- Ta(HI)(NH) adsorbate on an ε-TaN(101̄1) slab with N termination: rev-vdW-DF2 N–H bond distance in the adsorbate 1.03 angstrom